Simulation summary

With r2SCAN+rVV10 with HSE06 band edges, we obtain for Sn on Sb's site in Ba2InSbSe5 (space group Cmc21) (in the growth that favours it most) (remark: further charges may be stable; By its imaginary polar vibration the perfect crystal would distort at 0 K, and these numbers are for the undistorted form) a charge-state +1 formation energy (EF at the VB maximum) of -0.32 eV and a charge-state -1 formation energy (EF at the VB maximum) of 0.88 eV.
Calculations on ordered ZnSiAs0.5P1.5 (space group C2, #5) with r2SCAN with HSE06 band edges yield a p-type pinning level above the valence band edge of -0.08 eV and an n-type doping limit below the CBM of 0.14 eV.
With r2SCAN, we obtain for TaSe4 (space group P4/mcc, #124) a cell volume per atom of 22.9 Å³/atom.
Calculations on a (111) slab of Ag2CuF4 (space group Cmmm, #65) (terminated by a half-occupied layer of Ag over F, from the bulk band edges) with r2SCAN yield a valence band maximum below the vacuum level of 6.27 eV.